Simulation summary

gaseous LiH, name: lithium hydride by CCSD(T)//ωB97X-D3(BJ) (remark: more diffuse functions might bind the anion more) → adiabatic electron affinity Eea 0.33 eV
an adatom of In on free-standing monolayer 1T-HfS2 by rev-vdW-DF2 (remark: a shallow level, mostly set by the cell's size; depends on the cell's size; such values missed their lab check) → charge-state transition level (+/0) referenced to the VBM 0.99 eV, donor ionization energy (+/0) 0.23 eV, charge-state transition energy E(+1/0) on the absolute vacuum scale -5.52 eV
gas-phase dissociative electron attachment e⁻ + GaMe(O2CH) → Ga(O2CH)⁻ (rearranged) + CH3 by PBE0-D3(BJ)//ωB97X-D3(BJ) (remark: not checked against measurements) → thermodynamic threshold energy at 0 K 0.88 eV
Pca2_1 ZrO₂:V with 12.5% V and 3.12% charge-compensating vacancies, both on the cation sublattice, mechanically free, single SQS configuration Zr₂₇V₄O₆₄, uniform polarization flip, spacer layers turn polar and polar layers turn into spacers by PBEsol (remark: the same calculation in r2SCAN+rVV10 missed its lab check; real films switch at far lower fields) → ideal coercive field from the steepest point of the switching energy profile, forward 10.0 MV/cm, theoretical intrinsic coercivity from the steepest slope of the polarization-reversal path, backward 7.9 MV/cm
dissociation of [WO₂(C₆H₆O₇)(OH)]⁻ into [WO₂(C₆H₅O₇)(OH)]²⁻ and H⁺ in water, ligand, in any protonation state: citrate by LC-ωPBE-D3(BJ)/SMD//B3LYP-D4 with no outer waters and a literature proton hydration energy (remark: the same calculation in ωB97M-V/SMD missed its lab check; the method's mean absolute error on like measurements is 4.1 log units) → −log Ka at 25 °C 0.7
bare cobalt(0001), reaction Hf(NMe2)4 → C8H23HfN4* + H* (by C-H scission; Hf(NMe2)4 = tetrakis(dimethylamido)hafnium) at a full inhibitor layer of aniline (bound by aniline → C6H6N* + ½ H2; 2.0 per nm²), less one molecule per cell,, supercell area 1.47 nm², p_gas = 10 Pa by transition-state theory on rev-vdW-DF2//r2SCAN+rVV10 (remark: not checked against measurements; with estimated vibrations) → log10(k/s⁻¹) from the adsorbed state at 250 °C 4.2
Cu_n cluster (n = 4) on silylated α-cristobalite SiO₂(101) (OSiMe3 coverage 2.4 nm⁻², OH coverage 2.4 nm⁻²), before reaction with the surface by r2SCAN+rVV10 (remark: this method missed its lab check; may include a change of the surface itself; an atom lies within the surface; the flat form isn't level) → energy of the heaped or upright form less the flat-lying form -0.26 eV
H atom in an interstitial position near the boundary between orthorhombic Hf₀.₅Zr₀.₅O₂(100) and amorphous SiO₂, host a-SiO₂, depth from interface 2: 2.7 Å, bonded neighbors: 1 O at q = +1, 1 Si and 1 Zr at q = -1 by HISS (remark: one site in one model; its depth differs with its charge; the same calculation in HSE06 missed its lab check) → position of the +1/-1 level above the valence-band top of orthorhombic Hf₀.₅Zr₀.₅O₂ 5.11 eV
a parallel bilayer of PtS2 sliding from AbC AbC to AbC BcA stacking, sites lettered from the bottom, anions in capitals by optB86b-vdW (remark: not checked against measurements; sensitive to the choice of valence shells) → interlayer binding energy (in AbC AbC stacking) 25.23 meV/Å², sliding barrier (out of AbC AbC stacking) 52.25 meV per unit cell, sliding barrier per area (out of AbC AbC stacking) 4.804 meV/Å², sliding barrier (out of AbC BcA stacking) 7.98 meV per unit cell, peak interlayer shear stress (out of AbC AbC stacking) 1129 MPa
solid Co(nbd)(C5H5), molecular crystal in C2/c with Z = 8 in the primitive cell, ordered approximant of a disordered structure by r2SCAN-D4//rev-vdW-DF2 (remark: the same calculation in rev-vdW-DF2 missed its lab check on differences between like compounds) → sublimation energy at 0 K without ZPE 80.2 kJ/mol, subl. enthalpy (298 K, ΔE_static − 2RT approximation) 75.3 kJ/mol, D4 dispersion correction to the static sublimation energy 53.6 kJ/mol
wurtzite aluminium nitride (#186), Zn at the Al position, charge state -1, free-carrier scattering neglected, defect concentration 1 × 10²⁰ cm⁻³, directionally averaged by HSE06 (partly with r2SCAN force constants) + T-matrix and Boltzmann transport (remark: the same calculation in r2SCAN missed its lab check on dopants that give free carriers; the defect's scattering is probably a little low) → κL reduction at 300 K 51 %, excess thermal resistivity at 300 K 3.1 m K/kW
an NbOI2-type monolayer of NbOCl2, at -2% strain along the halogen-bridged axis with the other axis held, in a form with no polar shift, on the polar form's lattice by r²SCAN (remark: not checked against measurements) → total energy minus that of the polar form 59.16 meV per 8-atom cell
ordered Hf₀.₅Zr₀.₅O₂ (#7), Au at the Hf position, polar orthorhombic phase, Hf and Zr in alternate (001) planes, charge -1, atom: Au with 4 O at 2.00 to 2.08 Å, part of the defect by HSE06 ΔSCF on r2SCAN geometries (remark: such values missed their lab check, which had only other elements; the frozen core may make Au's shifts too large) → Au 4f core-level binding energy shift relative to substitutional Au on the Hf site in charge state -3 2.79 eV
bare (001) surface of the monoclinic polymorph of HfO₂, ordered monolayer of the carboxylic acid C5H10O2 (R-COOH → RCOO* + H*, R = butyl, H* on a surface anion) by rev-vdW-DF2 (remark: this kind of calculation missed its lab check; at one density or more, includes a rearrangement of the surface) → surface density that minimises the energy per molecule, of the two values 2.53 and 3.79 2.53 molecules/nm²
Pca2₁ ZrO₂ with 6.25% Sc on cation sites, compensated by vacancies on 1.56% of O sites, (001) film with εxx = εyy = -3% in the film plane, one Zr₃₀Sc₂O₆₃ SQS supercell, all polar units switched together via the tetragonal phase by r2SCAN+rVV10 → transition-state cell volume normalized per cation site 32.49 Å3, calculated VBM–CBM gap (at the transition state) 4.22 eV
neutral Rb atom interacting with a neutral Sr atom in vacuum, lowest state found, a positive value means Sr is the positive end of the dipole by scalar-relativistic r2SCAN → dipole moment at a separation of 3.5 Å -1.71 D, dipole moment at a separation of 3.75 Å -2.15 D, dipole moment at a separation of 4 Å -2.39 D